DFT results

ordered YSi₀.₅Ge₀.₅ (space group Amm2), 1/1 SL | optB86b-vdW | electronic DOS in a window of about ±0.4 eV centered on the Fermi energy: 0.533 states/eV per atom